First-principles data

When a single Ni adatom on β-Si3N4(10-10) with 4.5 NH2 and 4.5 NH per nm² (adsorption only, no surface reaction) is calculated with DFT (PBEsol) (remark: the same calculation in r2SCAN+rVV10 missed its lab check; may include a change of the surface itself; an atom lies within the surface), the binding energy against the free atom (positive if bound) is 2.59 eV.
When a single Ni adatom on monolayer 1T-PtSe2 (unreacted with the surface) is calculated with rev-vdW-DF2 (remark: the same calculation in r2SCAN+rVV10 missed its lab check; the program warned about an electronic state), the binding energy against the free atom (positive if bound) is 2.95 eV.
When a graphene-supported single Mo adatom (adsorption only, no surface reaction) is calculated with DFT (PBEsol) (remark: the same calculation in r2SCAN+rVV10 missed its lab check), the binding energy against the free atom (positive if bound) is 0.80 eV.
When a single Re adatom on clean TiC(100) (adsorption only, no surface reaction) is calculated with DFT (PBEsol) (remark: the same calculation in r2SCAN+rVV10 missed its lab check), the binding energy against the free atom (positive if bound) is 5.51 eV.
We ran r²SCAN+rVV10 on a lone Sb ad-atom on Cu(100) (adsorption only, no surface reaction) (remark: this method missed its lab check) and found that its binding energy against the free atom (positive if bound) is 3.82 eV.
When a lone Sn ad-atom on Pt(111) (adsorption only, no surface reaction) is calculated with DFT (PBEsol) (remark: the same calculation in r2SCAN+rVV10 missed its lab check; the program warned about an electronic state), the binding energy against the free atom (positive if bound) is 5.41 eV.
When a single Sb adatom on bare rutile TiO2(110) (unreacted with the surface) is calculated with HSE06+D3(BJ)//r²SCAN+rVV10 (remark: the same calculation in r2SCAN+rVV10 missed its lab check; the program warned about an electronic state; depends on the slab's thickness), the binding energy against the free atom (positive if bound) is 0.80 eV.
When a lone Sb ad-atom on Ir(111) (adsorption only, no surface reaction) is calculated with DFT (PBEsol) (remark: the same calculation in r2SCAN+rVV10 missed its lab check), the binding energy against the free atom (positive if bound) is 4.97 eV.
We ran DFT (PBEsol) on a single magnesium atom on the TiN(111) surface capped by a full NH monolayer at the lattice sites of the next nitrogen layer (adsorption only, no surface reaction) (remark: the same calculation in r2SCAN+rVV10 missed its lab check; an idealized termination) and found that its binding energy against the free atom (positive if bound) is 1.61 eV.
When a single Bi adatom on hydroxylated monoclinic HfO2(-111), with 2.3 terminal OH and 2.3 bridging OH per nm² (adsorption only, no surface reaction) is calculated with rev-vdW-DF2 (remark: the same calculation in r2SCAN+rVV10 missed its lab check), the binding energy against the free atom (positive if bound) is 0.81 eV.
We ran r²SCAN+rVV10 on Sb adatom on bare WC(0001), W-terminated (adsorption only, no surface reaction) (remark: this method missed its lab check) and found that its binding energy against the free atom (positive if bound) is 4.64 eV.
We ran RPBE on a single Ag adatom on bare C54-TiSi2(001) (with any surface reaction taken into account) (remark: the same calculation in r2SCAN+rVV10 missed its lab check; may include a change of the surface itself; it reacts with the surface, and a lower structure may well be missing; the thin slab distorts; the surface is metastable, as it has a lower form) and found that its binding energy against the free atom (positive if bound) is 2.02 eV.
When a single Ti adatom on clean NiAl(110) (adsorption only, no surface reaction) is calculated with r²SCAN+rVV10 (remark: this method missed its lab check), the binding energy against the free atom (positive if bound) is 3.90 eV.
We ran DFT (PBEsol) on a single Nb adatom on clean TaC(100) (adsorption only, no surface reaction) (remark: the same calculation in r2SCAN+rVV10 missed its lab check; the program warned about an electronic state) and found that its binding energy against the free atom (positive if bound) is 5.09 eV.
When Ni₁ on bare wurtzite ZnO(10$\bar{1}$0) (adsorption only, no surface reaction) is calculated with rev-vdW-DF2 (remark: the same calculation in r2SCAN+rVV10 missed its lab check; the intact adatom is only metastable; the program warned about an electronic state), the binding energy against the free atom (positive if bound) is 2.53 eV.
We ran rev-vdW-DF2 on one Pd adatom on 4H-polytype SiC(0001) with every top Si capped by one H (with any surface reaction taken into account) (remark: the same calculation in r2SCAN+rVV10 missed its lab check; it reacts with the surface, and a lower structure may well be missing) and found that its binding energy against the free atom (positive if bound) is 2.44 eV.
When a single Mg adatom on clean RuO$_2$(110) (adsorption only, no surface reaction) is calculated with r²SCAN+rVV10 (remark: this method missed its lab check; the slab's magnetism may be an artefact), the binding energy against the free atom (positive if bound) is 3.53 eV.
When an isolated Re adatom on the clean p(2×2) buckled-dimer Si(100) surface (with any surface reaction taken into account) is calculated with HSE06+D3(BJ)//r²SCAN+rVV10 (remark: the same calculation in r2SCAN+rVV10 missed its lab check; an atom lies within the surface; it reacts with the surface, and a lower structure may well be missing), the binding energy against the free atom (positive if bound) is 7.05 eV.
When a single Sn adatom on monolayer WS2 (unreacted with the surface) is calculated with HSE06+D3(BJ)//r²SCAN+rVV10 (remark: the same calculation in r2SCAN+rVV10 missed its lab check), the binding energy against the free atom (positive if bound) is 1.21 eV.
When a single Nb adatom on clean MgO(100) (adsorption only, no surface reaction) is calculated with HSE06+D3(BJ)//r²SCAN+rVV10 (remark: the same calculation in r2SCAN+rVV10 missed its lab check), the binding energy against the free atom (positive if bound) is 1.82 eV.